DFT results

1. ordered Si0.5Ge0.375Sn0.125 (Pmm2, No. 25), (010)-plane biaxial strain: +3%: GFN1-xTB (tight binding) lowest optical phonon at the zone centre (negative if imaginary) 50.52 cm⁻¹
2. PtCu2Al (P4/mmm): MACE-MPA-0 (machine-learned potential) lowest optical phonon at the zone centre (negative if imaginary) 111.3 cm⁻¹
3. NbMn8Ru3 (P3m1, No. 156): SevenNet-0 (machine-learned potential) lowest optical phonon at the zone centre (negative if imaginary) 40.60 cm⁻¹
4. InTe, 2D form: SevenNet-l3i5 (machine-learned potential) lowest optical phonon at the zone centre (negative if imaginary) 22.27 cm⁻¹
5. Ag2ZnGeTe4 (I-42m, No. 121): PET-OMAD-S (machine-learned potential) lowest optical phonon at the zone centre (negative if imaginary) 30.75 cm⁻¹
6. Ti8MgPdZn2 (I4/mmm, No. 139): DFT-PBEsol lowest optical phonon at the zone centre (negative if imaginary) 50.03 cm⁻¹
7. Y3NiIn5 (P-62m, No. 189): DFT-PBEsol lowest optical phonon at the zone centre (negative if imaginary) 81.09 cm⁻¹
8. C6H7NO3 (P21/m, No. 11), at 3 GPa: rVV10 lowest optical phonon at the zone centre (negative if imaginary) 50.74 cm⁻¹
9. CoPd2 (I4/mmm, No. 139): DFT-PBEsol lowest optical phonon at the zone centre (negative if imaginary) 130.4 cm⁻¹
10. Ag4La3SbO4S4 (I4mm, No. 107): SevenNet-0 (machine-learned potential) lowest optical phonon at the zone centre (negative if imaginary) -47.60 cm⁻¹
11. Sr2CuPBi (P21/m, No. 11): DFT-PBEsol lowest optical phonon at the zone centre (negative if imaginary) 32.26 cm⁻¹
12. Ag2Sn5 (C2/m, No. 12): DFT-PBEsol lowest optical phonon at the zone centre (negative if imaginary) 13.54 cm⁻¹